r2SCAN meta-GGA run on BrClRb₂ (P4/mmm) (remark: without LO-TO splitting) finished: highest Γ-point phonon frequency = 108 cm^-1
r2SCAN meta-GGA run on RhRu₆Ti (Fm3̄m) finished: E_f = -0.09 eV per atom
r2SCAN meta-GGA run on Cu₂Ti (P6/mmm) finished: electronic DOS in a window of about ±0.2 eV centered on the Fermi energy = 0.652 states/eV per atom, average band velocity magnitude at E_F = 4.335 10⁵ m/s, orientationally averaged unscreened plasma frequency = 5.203 eV, intraband plasma energy for polarisation parallel to the basal plane = 4.626 eV, Drude plasma energy ħω_p along the c axis = 6.197 eV, ρ_0λ averaged over transport directions = 8.690 10⁻¹⁶ Ω m²
GGA-PBEsol run on SSe₂TeZn₄ (I4̄2m) finished: lowest zone-center optical phonon frequency (negative if imaginary) = 66.39 cm^-1
r2SCAN meta-GGA run on Cd₂GaLiTe₄ (I4̄2m), at a pressure of 1.5 GPa finished: dilatation ΔV/V = -3.937 %
vdW-DF-cx run on CaWO₄ (calcium tungstate) (P2/c), +0.8% (100) biaxial strain finished: computed minimum direct energy gap = 3.319 eV
PBEsol+D3(BJ) run on Mg₅O₆Zn (P4̄m2), at a pressure of 1.5 GPa finished: atomic volume = 14.3 Å³ per atom
WC run on Cl₄F₂Rb₂Sn (C2/m) finished: average electron effective mass = 0.79 m0
GGA-PBEsol run on GaNi₂Ta (P4/mmm), lattice fixed to that of VNi₂Ga finished: ρ(300 K) = 10.3 μΩ cm
HSE06 hybrid DFT run on Co₃SiTa₈ (P422) finished: longitudinal wave velocity of the polycrystalline aggregate = 4.950 km/s, v_t (polycrystal) = 2.511 km/s, Debye temperature (elastic) = 336.1 K
TM run on AlMnW (I4mm), lattice fixed to that of CrMnAl finished: electronic DOS in a window of about ±0.2 eV centered on the Fermi energy = 0.416 states/eV per atom, average band velocity magnitude at E_F = 3.710 10⁵ m/s
DFT-LDA run on GeSi₃ (P4̄m2) finished: atomic volume = 20.3 Å³ per atom
rev-vdW-DF2 run on Co₃Mo₂Ti₃V₃W (Imm2) finished: electronic DOS in a window of about ±0.4 eV centered on the Fermi energy = 0.832 states/eV per atom
r2SCAN meta-GGA run on Cd₃Mg₂SSe₄ (R3m) finished: reciprocal of the direction-averaged inverse hole effective mass = 0.423 m0
LDA (VWN) run on Ca₂SSb₂Sr₂ (I4/mmm) finished: reciprocal of the direction-averaged inverse hole effective mass = 0.310 m0
PET-MAD-S 1.6 (machine-learned potential) run on B₆Nb₂W (R3̄m) (remark: doubtful: the cell and its end members may not have kept one structure) finished: excess enthalpy over a mechanical mixture of P6/mmm NbB₂ and P6/mmm WB₂ = -10.02 meV/atom